Simulation summary

* monoclinic ZrO2 [P21/c], N on O's site next to Y on Zr's site, charge +3, spin 1/2, on the O site with 3 Zr at a mean 2.09 Å, about C1 symmetry, nucleus: Zr with 7 O at 2.02 to 2.35 Å, 3.15 Å from the atom with the most spin: HSE06 hybrid DFT quadrupole coupling eQVzz/h of ⁹¹Zr -38.2 MHz, field-gradient asymmetry η 0.54, net spin on the atom (in its Voronoi cell) 0.010 electrons, net s spin on the atom (in its PAW sphere) 0.002 electrons, net p spin on the atom (in its PAW sphere) 0.001 electrons, net d spin on the atom (in its PAW sphere) 0.005 electrons